Computed values

A (11-20)-oriented surface of Zn<sub>3</sub>GeO<sub>4</sub> (R3m, no. 160) (film thickness 6.8 Å) was studied in PBEsol+D3(BJ), where its ionization energy equals 5.26 eV. A (110)-oriented surface of zinc-blende SiGe (F-43m, no. 216) (H-passivated thin film, t = 21.8 Å) was studied in HSE06@PBE, where its ionization energy equals 4.74 eV. The (010) surface of SnGeN2 (Ima2) (11.7 Å film) was studied in SCAN, where its ionization energy equals 4.63 eV. In experiments on CdTe (F-43m), the ionisation energy is 5.9 eV (sum of gap and electron affinity). A (10-10)-oriented surface of wurtzite CdTe (film thickness 12.1 Å) was studied in r2SCAN+rVV10, where its ionization energy equals 5.59 eV. A (11-20)-oriented surface of Sn<sub>2</sub>GeSTe<sub>2</sub> (P3m1, no. 156) (film thickness 4.2 Å) was studied in DFT-HSE06, where its ionization energy equals 5.08 eV. Within DFT-r2SCAN, the (11-20) surface of SrZn2N2 (P-3m1) (7.1 Å film) is found to have an ionization energy of 3.44 eV. A sheet of ScYCl<sub>6</sub> (R3, no. 146) (layer count 2) was studied in PBE+D3(BJ) (remark: doubtful: the reference from which the result counts may be unsound), where its ionization energy equals 8.22 eV. Within DFT-PBEsol, a (010)-oriented surface of Cd<sub>3</sub>SeTe<sub>2</sub> (Imm2, no. 44) (film thickness 13.8 Å) is found to have an ionization energy of 5.36 eV.